Simulation summary

We ran r²SCAN on Ti6CrRh5 (Cmmm) and found that its crystallographic density Dx is 8.15 g/cm³, its signed distance to the hull of all other phases (positive above) is 11 meV/atom, its cohesive energy (E_coh) is 5.58 eV atom⁻¹ and its total DOS at the Fermi energy is 0.87 per eV per atom. We ran r2SCAN+rVV10 on MgCd2ZnSe4 (I-4) and found that its B0 is 56 GPa. We ran r²SCAN on pyrochlore LHO (Fd-3m) and found that its B0 is 176 GPa. We ran r²SCAN on LaCrOTe2 (Pnma) and found that its largest atom-resolved magnetic moment is 2.63 Bohr magnetons, its net magnetization is 0.00 T and its energy by which FM order is favored over the best competing order is -7 meV per magnetic atom. We ran HSE06 on CsCuSe2 (P21/c) and found that its theoretical bandgap energy is 1.88 eV. We ran r2SCAN's bands fitted to HSE06's (with spin-orbit coupling) on CaCd2O3 (Immm) and found that its band-gap energy of the bands employed, from HSE06 with spin-orbit coupling (SOC) is 2.10 eV. We ran r2SCAN+DMFT at 600 K, paramagnetic, with an assumed rate for phonons on Bi5Ir2O12 (C2/m) (remark: with mostly assumed scattering) and found that its electrical resistivity at 600 K from dynamical mean-field theory is 423 μΩ·cm and its Seebeck coefficient S at T = 600 K from dynamical mean-field theory is 20.4 μV K⁻¹. When the (110) surface of Ca3ZnO (Cmcm) is calculated with r²SCAN, the WF is 2.81 eV.